Simulation summary

1. atomic F adsorbed on Ru(0001) precovered with 23.6 B per nm², 1.02 nm² cell: rev-vdW-DF2 (remark: the surface itself rearranges; the layer rearranges into a lower form than its reference; the search may have missed a lower arrangement of the layer) closest F(ads)–B(surf) contact 1.35 angstrom